Calculated properties

Co7 Ni1 (space group Pmm2, no. 25), -1.5% biaxial strain in the (001) plane by DFT-r2SCAN => density of states N(E) averaged over approximately EF ± 0.2 eV 0.747 states/eV per atom, near-EF spin polarization -67.33 %, highest spin magnetic moment among all atomic sites 1.824 μB, elastic strain energy 5.740 meV per atom, average in-plane normal stress (+ tensile, − compressive) -6.090 GPa
C4 Ta3 W1 (space group P1̄, no. 2), C2/m order with 42% unlike pairs by DFT-r2SCAN => calculated density 14.66 g cm⁻³, average nearest-neighbor distance 2.201 angstrom
GaSc3O6 (space group R3), -0.5% biaxial strain in the (0001) plane by optB88-vdW => mean atomic volume 11 Å³ per atom
In1 Te1, isolated sheet, +2% biaxial strain in its plane by DFT-PBE => hole eff. mass (directional harmonic avg.) 2.107 m0, elastic strain energy 4.703 meV per atom, average in-plane stress σ2D (+ tensile, − compressive) 0.958 N/m
Pt2 Sb2 Sn1 Te6 (space group R3m, no. 160), -3% biaxial strain in the (0001) plane by rev-vdW-DF2 => density of states N(E) averaged over approximately EF ± 0.4 eV 0.490 states/eV per atom, elastic strain energy 7.408 meV per atom, average in-plane normal stress (+ tensile, − compressive) -1.673 GPa
Ni1 Pt3 Si8 Ti4 (space group Pm, no. 6), -2% uniaxial strain along [001] by DFT-PBE => mean atomic volume 15 Å³ per atom
Cd2 Hg1 Mg2 S5 (space group P3m1, no. 156) by DFT-PBE => electron effective mass m* 0.16 m0
LiBiSeTe (space group Pmn21) by DFT-PBEsol => mean atomic volume 27 Å³ per atom
PbMg3Se2Te2 (space group R3m) by PET-MAD-S 1.6 (machine-learned potential) => incompressibility 51 GPa
Al1 Sn1 (space group P6̄m2, no. 187), -3% uniaxial strain along [0001] by PET-OMAD-S (machine-learned potential) (remark: without LO-TO splitting) => highest Γ-point phonon frequency 233 cm-1
KNbO3 (space group P4mm) by HSE06@PBE => calculated direct band gap 4.322 eV
L12 ScPt₃ by DFT-PBE => density of states N(E) averaged over approximately EF ± 0.2 eV 0.674 states/eV per atom, avg. Fermi velocity vF 3.952 10⁵ m/s